According to PBEsol, Sc at the (10-12)[1-210] symmetric tilt grain boundary of hcp Ru (1 solute atom per 0.69 nm²) (remark: the same calculation in r2SCAN missed its lab check) has a min E_seg vs. substitutional solute in bulk Ru (E_seg < 0: segregation favored) of -0.88 eV.
At the r²SCAN+rVV10 level, GaMe3 adsorbed on bare NiSi(010), in the setting Pnma, whose b is the shortest axis (molecularly adsorbed at 0.89 per nm²) (remark: the thin slab distorts; the surface is metastable, as it has a lower form; at best metastable, as a reacted form is lower in r2SCAN+rVV10) shows a surface distortion energy of 0.38 eV, an energy cost of distorting the adsorbate from its free geometry to its adsorbed geometry of 1.42 eV, an interaction energy (E_int) of the distorted fragments, adsorbate and surface of -2.94 eV and an E_c^nl contribution to E_ads of -0.47 eV.
According to transition-state theory on RPBE//r²SCAN+rVV10, the reaction SiH2Cl* → SiH2* + Cl* (decomposition of an adsorbed fragment; the group's Cl moves to a surface Si atom that is three or more bonds from its site, and its Si atom bonds to a surface Si atom that is bonded to its site) at two neighbouring rebonded atoms at a step's foot (Si-SiH2Cl and Si-Cl) on otherwise clean silicon (001) surface with (2×1) terraces separated by rebonded SB steps (4.73 nm² slab cell) (remark: r2SCAN+rVV10 missed its lab check on barriers; a bare dimer is flat rather than buckled in some state; its electronic state is in doubt; the steps were kept buckled, though a level form with spins is lower in some methods) has a common logarithm of the reaction rate constant over the barrier (s⁻¹) at T = 400 °C of 4.9, a common logarithm of the reaction rate constant over the barrier (s⁻¹) at T = 600 °C of 6.8, a common logarithm of the reaction rate constant over the barrier (s⁻¹) at T = 800 °C of 8.0 and a common logarithm of the reaction rate constant over the barrier (s⁻¹) at T = 1000 °C of 8.8.
At the rev-vdW-DF2 level, the reaction HI* + O* → OH* + I* on Co/Si-terminated CoSi(100) (remark: not checked against measurements) shows a reaction energy with each species adsorbed separately of -1.22 eV.